First-principles data

At the LAK on r²SCAN geometries level, a Ga atom (bonded to 5 O and 1 H; to 5 O without the defect; 2.11 Å from the defect) at an O vacancy with one H 4.3 Å away (charge +1; as H on metal; the missing O was bonded to 1 In and 2 Ga; the metals nearest to the vacant site are Ga at 1.9 Å, In at 2.0 Å, Ga at 2.3 Å, In at 2.9 Å and Ga at 3.5 Å) in amorphous indium-gallium oxide (1:2 In:Ga) (remark: such values missed their lab check; a learned potential made the glass) shows a ⁷¹Ga quadrupole coupling constant (C_Q) of -20.2 MHz.
At the LAK on r²SCAN geometries level, a Ga atom (bonded to 4 O; 3.65 Å from the defect) at an O vacancy (charge +2; the missing O was bonded to 2 Ga and 2 Zn; nearest metals Ga at 2.1 Å, Ga at 2.3 Å, Zn at 2.4 Å, Zn at 2.7 Å and Ga at 3.6 Å) in amorphous gallium-zinc oxide (2:1 Ga:Zn) (remark: such values missed their lab check; a learned potential made the glass) shows a ⁷¹Ga quadrupole coupling constant (C_Q) of 14.5 MHz.
According to DFT-r2SCAN, a Ga atom (bonded to 4 O; 3.45 Å from the defect) at an O vacancy holding one H (charge -1; as H on metal; the missing O was bonded to 3 Ga; nearest metals Ga at 1.6 Å, Ga at 1.7 Å, Ga at 2.1 Å, Ga at 3.4 Å and Ga at 3.5 Å) in amorphous In-Ga-Zn oxide (In:Ga:Zn = 1:4:1) (remark: such values missed their lab check; a learned potential made the glass; metals trap two of the electrons, and in HSE06 such forms are almost never as stable as charge +1; the sign means little, as η is near 1) has a ⁷¹Ga quadrupole coupling constant (C_Q) of 9.4 MHz and a quadrupole asymmetry parameter η of 0.96.
According to DFT-r2SCAN, a Ga atom (bonded to 4 O at 1.82 to 1.93 Å) in amorphous Ga2O3 (defect-free, quenched sample 6) (remark: such values missed their lab check; a learned potential made the glass) has a ⁷¹Ga quadrupole coupling constant (C_Q) of -19.6 MHz and a quadrupole asymmetry parameter η of 0.58.
At the DFT-r2SCAN level, a Ga atom (neighbours O at 1.87, 1.93, 1.96 and 2.05 Å; H at 1.63 Å; nearest metal Ga at 2.88 Å; 1.63 Å from the defect) at an O vacancy with one H 2.1 Å away (charge -1; as H on metal; the missing O was bonded to 3 Ga; the metals nearest to the vacant site are Ga at 1.5 Å, Ga at 1.7 Å, Ga at 2.5 Å, Ga at 3.5 Å and Zn at 3.5 Å) in amorphous gallium-zinc oxide (5:1 Ga:Zn) (remark: such values missed their lab check; a learned potential made the glass; metals trap two of the electrons) shows a ⁷¹Ga quadrupole coupling constant (C_Q) of 11.6 MHz and a quadrupole asymmetry parameter η of 0.83.
At the LAK on r²SCAN geometries level, a Ga atom (bonded to 4 O; 3.72 Å from the defect) at interstitial H (charge -1; as H on metal; nearest metals Zn at 1.7 Å, Ga at 1.8 Å, Zn at 3.1 Å, Zn at 3.2 Å and Ga at 3.2 Å) in amorphous gallium-zinc oxide (1:1 Ga:Zn) (remark: such values missed their lab check; a learned potential made the glass; usually not the lowest form at this charge) shows a ⁷¹Ga quadrupole coupling constant (C_Q) of 27.2 MHz.
According to LAK on r²SCAN geometries, a Ga atom (bonded to 4 O; 3.55 Å from the defect) at an O vacancy holding one H (charge -1; as H on metal; the missing O was bonded to 1 Ga and 3 Zn; nearest metals Ga at 1.7 Å, Zn at 1.9 Å, Zn at 2.1 Å, Zn at 2.3 Å and Ga at 3.5 Å) in amorphous gallium-zinc oxide (1:2 Ga:Zn) (remark: such values missed their lab check; a learned potential made the glass; metals trap two of the electrons, and in HSE06 such forms are almost never as stable as charge +1) has a ⁷¹Ga quadrupole coupling constant (C_Q) of -4.1 MHz.
According to LAK on r²SCAN geometries, a Ga atom (bonded to 4 O; 2.67 Å from the defect) at an O vacancy holding one H (charge -1; as H on metal; the missing O was bonded to 1 In and 2 Ga; nearest metals Ga at 1.6 Å, Ga at 2.0 Å, In at 2.2 Å, Ga at 3.3 Å and Ga at 3.3 Å) in amorphous indium-gallium oxide (1:5 In:Ga) (remark: such values missed their lab check; a learned potential made the glass; metals trap two of the electrons, and in HSE06 such forms are almost never as stable as charge +1) has a ⁷¹Ga quadrupole coupling constant (C_Q) of -13.3 MHz.